A nearest-neighbor B_Ga–Mn_Ga pair in α-GaN (charge -1, spin 5/2, about C1 symmetry, nucleus: Ga with 4 N at 1.90 to 1.97 Å, 3.2 Å from the atom with the most spin) was studied in r2SCAN on HSE06 geometries, where its ⁶⁹Ga quadrupole coupling constant equals -12.1 MHz and its Voronoi spin population of the atom equals 0.011 electrons.